Simulation summary

MnPdNi (C2/m), at 2.5 GPa by r2SCAN meta-GGA => lattice parameter along the a axis 9.372 angstrom, length of lattice vector b 2.807 angstrom, lattice constant c 6.361 angstrom, ρ 9.252 g/cm³, average distance from each atom to its closest neighbor 2.523 angstrom, shortest Mn nearest-neighbour distance 2.477 angstrom
Fe2Pd3Au (P4/mmm), in the ferromagnetic phase by GGA-PBEsol => lattice parameter along the a axis 2.722 angstrom, lattice constant c 11.37 angstrom, ρ 12.37 g/cm³, average distance from each atom to its closest neighbor 2.631 angstrom